Calculated properties

[HISS] Sr2Si3Al (space group P-6m2, No. 187), at the lattice parameters of Sr2Ga3Al: theoretical band gap = 0.00 eV
[DFT (LDA)] Cu3AsS4 (space group I-42m, No. 121): lowest optical phonon at the zone centre (negative if imaginary) = 81.22 cm⁻¹
[PBEsol+DMFT] MnPtNi2N (space group P4/mmm, No. 123): theoretical band gap = 0.00 eV
[hybrid DFT (HSE06)] MgYZn2Ga (space group I-4m2, No. 119): lowest optical phonon at the zone centre (negative if imaginary) = 92.40 cm⁻¹
[hybrid DFT (HSE06)] B3N2As (space group R32, No. 155): theoretical smallest direct gap = 2.502 eV
[BEEF-vdW] TiCoSi (space group P4/nmm, No. 129), external pressure of 10 GPa: lowest optical phonon at the zone centre (negative if imaginary) = 172.8 cm⁻¹
[rVV10] LiNCO (space group Cmcm, No. 63) (remark: without LO-TO splitting): highest zone-center phonon = 2183 cm-1
[rMS-RPBEl] Nb4PdAg (space group Cmmm, No. 65): formation energy = -0.10 eV/atom
[SevenNet-0 (machine-learned potential)] LaPdMnGe2 (space group I-4m2, No. 119), (110) in-plane biaxial strain of +1%: volume = 19.6 Å³/atom
[DFT (r2SCAN)] ordered Cs0.25K0.25Rb0.5LiTe (space group I4mm, No. 107), (001) in-plane biaxial strain of -1.5%: static dielectric constant = 8.1
[PET-MAD-S 1.6 (machine-learned potential)] LiCaSb (space group P4/nmm, No. 129): bulk modulus = 38 GPa
[LAK] NaAgFeBr4 (space group P2/m, No. 10) (remark: doubtful: it includes the strain energy of another functional's geometry): formation energy = -1.10 eV/atom
[PET-OMAD-S+D3(BJ) (machine-learned potential)] SrYAgTe3 (space group Cmcm, No. 63): lowest optical phonon at the zone centre (negative if imaginary) = 34.88 cm⁻¹
[PBEsol+DMFT] TiPtS3Te (space group P3m1, No. 156): largest lasting moment of a d shell in the paramagnet = 0.116 μB, largest instantaneous moment of a d shell = 1.510 μB, mass enhancement of the quasiparticles = 1.148
[DFT (PBEsol)] BaCrO3 (space group Pm-3m, No. 221), at the lattice parameters of BaMoO3: magnetic moment = 0.40 μB/atom
[DFT (PBEsol)] RbKS (space group F-43m, No. 216): electron effective mass = 0.34 m_e
[DFT (r2SCAN)] CaSiGeO5 (space group C2/c, No. 15): mean distance from Ge to its 4 nearest neighbours = 1.870 Å, mean distance from Si to its 4 nearest neighbours = 1.635 Å
[MS1] vanadium tetraphosphide (VP4) (space group C2/c, No. 15), (100) in-plane biaxial strain of -1.6%: density of states within about 0.2 eV of the Fermi level = 0.440 states/eV per atom
[r2SCAN+D3(BJ)] La4Se3SCl4 (space group Pm, No. 6), (001) in-plane biaxial strain of +2.4%: mean electronic relative permittivity = 6.048, long-wavelength refractive index (mean over directions) = 2.459
[DFT (PBEsol)] YSc3As3S (space group Amm2, No. 38): formation energy = -1.62 eV/atom
[vdW-DF3-opt2] Si4C3Ge (space group I-42m), -0.5% uniaxial strain along [110]: energy relative to the unstrained cell = 0.342 meV/atom, uniaxial stress, positive in tension = -1.608 GPa
[PET-OMat-S (machine-learned potential)] Ba2CaCl6 (space group P-62m, No. 189): elastic constant C44 = 17.57 GPa, Poisson's ratio (Hill average) = 0.328, longitudinal speed of sound in a polycrystal = 3.924 km/s, transverse speed of sound in a polycrystal = 1.986 km/s, elastic Debye temperature = 219.5 K
[DFT (r2SCAN)] Y2PbSnO6 (space group R-3, No. 148), at the lattice parameters of La2PbSnO6: theoretical smallest direct gap = 3.266 eV
[MACE-MPA-0 (machine-learned potential)] Sc6YBiO12 (space group R-3): shear modulus (Hill average) = 58.27 GPa, Young's modulus (Hill average) = 153.6 GPa, elastic constant C11 = 213.8 GPa, elastic constant C12 = 98.03 GPa, elastic constant C13 = 110.0 GPa, elastic constant C33 = 202.9 GPa